Computed values

Ca3AuV12O32 [P1]
functional: hybrid DFT (HSE06)
remark: the magnetic order is undecided
net magnetization: 0.06 Bohr magnetons per atom

Bi2CdO4 [C2/m]
functional: r2SCAN+rVV10
calculated bandgap energy: 2.10 eV

YRh3 [P6_3/mmc], (20-21) surface
functional: DFT (r2SCAN)
surface energy: 2.02 J/m^2

PtCuBe2 [Fm-3m]
functional: MS2
enthalpy of formation: -0.47 eV atom⁻¹